Ni₂Ta₉S₆ (space group No. 189), (516̄0)-oriented surface, no spin; r²SCAN (remark: perhaps lowered by a distortion); surface formation energy 1.49 J/m²
Mg₃MnNi₈ (space group No. 160), (0001)-oriented surface; r²SCAN; surface formation energy 1.85 J/m²
Li₂BaAu₃ (space group No. 191), (213̄0)-oriented surface; r2SCAN+rVV10; surface formation energy 0.78 J/m²
Ga₂SnTe (space group No. 122), (110)-oriented surface; r2SCAN+rVV10; surface formation energy 0.61 J/m²
V₅C₂ (space group No. 12), (111̄)-oriented surface; r²SCAN; surface formation energy 3.03 J/m²
Mo₉NiSi₆ (space group No. 121), (111)-oriented surface, no spin; r²SCAN; surface formation energy 2.47 J/m²
SnGe₂Si (space group No. 122), (116)-oriented surface; r²SCAN; surface formation energy 1.01 J/m²
YCu4Al (space group Cmmm), (100) surface; r²SCAN; surface formation energy 1.64 J/m²
Pd₄B (space group No. 15), (010)-oriented surface; RPBE; surface formation energy 1.15 J/m²
Sr₅Sn₂N₆ (space group No. 15), (110)-oriented surface; r²SCAN; surface formation energy 0.86 J/m²
Sr₃Pt₂Ga (space group No. 62), (101)-oriented surface; r²SCAN; surface formation energy 0.51 J/m²
Sc₄TeS₂ (space group No. 166), (101̄4)-oriented surface; r²SCAN; surface formation energy 0.82 J/m²